Simulation summary

Compound	System	Theory	Remark	N↑ − N↓ in the atom's Voronoi cell [electrons]
Si	Ta interstitial, charge 0, spin 1/2, about C3v symmetry, nucleus: Si with 4 Si at 2.35 to 2.48 Å and 1 Ta at 2.73 Å, 2.73 Å from the atom with the most spin, mean of 3 alike	r2SCAN on HSE06 geometries	sensitive to the k-mesh	0.074